Simulation summary

Task: estimate the BEEF-vdW result for Pb replacing As (PbAs) in As1 Cu3 Te4 (space group Pmn21, No. 31) (substitution level 1/4) (remark: doubtful: it includes the strain energy of another functional's geometry).
Answer: energy of substitution -0.42 eV

Task: estimate the LDA result for Au substituting for Cd (site 1 of 2) in CdHgSSe (space group Pm) (1 in 8) (remark: doubtful: it includes the strain energy of another functional's geometry).
Answer: energy of substitution 2.08 eV